Formula, Space group, Case, Method, Remark, Result
MgLaRhSi2, I-4m2, "(100) surface, 10.3 Å film", PET-OMat-S (machine-learned potential), -, surface energy 1.26 J/m²
Ru2PtGa3, "P4/mmm, tetragonal", "neutral Ga vacancy (next to 6 Ga, 4 Pt and 4 Ru), 24-atom supercell, elemental reference states", r2SCAN meta-GGA, -, formation energy 2.20 eV
ordered Sc2Al0.5In0.5Se, "P2/m, monoclinic", -, r2SCAN meta-GGA, -, volume 21.8 Å³ per atom
Sc4Pt2PdAg, "R-3m, rhombohedral", "neutral Pt-on-Sc antisite (14-fold site), supercell of 32 atoms", DFT (PBEsol), -, density of states within about 0.4 eV of the Fermi level 0.648 states/eV per atom
TiRh2Al, "I4/mmm, tetragonal", "neutral Ti-on-Al antisite, 32-atom supercell, elemental reference states", DFT (PBEsol), -, formation energy 1.22 eV
Rb5H3Cl2, "C2/m, monoclinic", "neutral Rb vacancy (12-fold site), supercell of 30 atoms", DD-r2SCANH, -, calculated widest gap near the Fermi level 4.299 eV; net spin moment of the cell 1 μB; largest spin moment on one atom 0.442 μB
Ti4CoIr3Ge4, "Pm, monoclinic", -, PET-OMat-S (machine-learned potential), -, shear modulus (Hill average) 66.63 GPa; Young's modulus (Hill average) 177.8 GPa; highest zone-centre vibration of the computed cell 294.7 cm⁻¹; energy of mixing from TiIrGe and TiCoGe in the Pnma structure 2.406 meV/atom; Poisson's ratio (Hill average) 0.335; longitudinal speed of sound in a polycrystal 5.119 km/s
Sr3ScTi2O9, "P-3m1, trigonal", "neutral Sr vacancy (site 2 of 2), supercell of 30 atoms", HSEsol, -, density of states within about 0.4 eV of the Fermi level 0.416 states/eV per atom
MgGeAsP, I212121, -, PET-OMAD-S (machine-learned potential), -, formation energy -0.26 eV per atom
Pt5In2, "Cccm, orthorhombic", -, PET-MAD-S 1.6 (machine-learned potential), -, formation energy -0.39 eV per atom
ordered In0.125Ga0.25Al0.625P, "Pm, monoclinic", "neutral P vacancy (site 6 of 8), supercell of 32 atoms", r2SCAN meta-GGA, doubtful, net spin moment of the cell 1 μB
VWSi4, "P4/mmm, tetragonal", "Ga-on-Si substitution (next to 5 Si, 1 V and 4 W), site fraction 1/16", optB88-vdW, -, density of states within about 0.4 eV of the Fermi level 0.343 states/eV per atom
Sc2CoAl8, "P4/mmm, tetragonal", "neutral interstitial C atom, supercell of 33 atoms", r2SCAN meta-GGA, -, largest shift of a host atom 0.122 Å
Cs2NaTiF6, "Fm-3m, cubic", -, DFT (PBEsol), without LO-TO splitting, highest zone-center phonon frequency 489 cm⁻¹
CsHgInCl6(11-20), "P312, trigonal", slab thickness = 6.8 Å, HSE06 hybrid DFT, -, ionization potential 8.40 eV
LaPd2GaGe, "P4/nmm, tetragonal", -, r2SCAN meta-GGA, -, density of states within about 0.4 eV of the Fermi level 0.635 states/eV per atom
SnHg3Se4, "I-42m, tetragonal", "Cu-on-Sn substitution, site fraction 1/4", DFT (PBEsol), -, calculated gap between filled and empty levels 0.000 eV
SrGeN2, I-42d, -, DFT (PBEsol), -, lowest optical phonon at the zone centre (negative if imaginary) 127.7 cm⁻¹
Zr6PtPd, "Pm-3, cubic", "neutral Zr-on-Pd antisite, supercell of 32 atoms", HSE06 hybrid DFT, -, density of states within about 0.4 eV of the Fermi level 0.890 states/eV per atom
Sr2CoO2Br2, "I4/mmm, tetragonal", "Cl-on-O substitution, site fraction 1/10", HISS, -, net spin moment of the cell 14 μB; largest spin moment on one atom 2.645 μB
Ca2Bi2SbPO8, Cm, -, mBJ, doubtful, mean electron effective mass 1.51 electron masses
Na2HgF4, C2/m, "(001) surface, 10.2 Å film", r2SCAN meta-GGA, -, surface energy 0.29 J/m²
ZrPdSb(001), "Pnma, orthorhombic", slab thickness = 7.9 Å, HSE06 hybrid DFT, -, density of states within about 0.2 eV of the Fermi level 0.529 states/eV per atom
YSc2In2N5, "R3m, rhombohedral", -, TPSS, doubtful: it includes the strain energy of another functional's geometry, formation energy -1.06 eV per atom